Crystal & Space group & System & Functional & Lowest zone-centre optic mode frequency (negative when imaginary) [1/cm] \\
\hline
Ca4CoCuAg2N2 & I4/mmm & - & HSE & 45.47 \\
trigonal B$_{2}$NP & P3m1 & +1% biaxial strain in the (10-10) plane & r²SCAN & 289.9 \\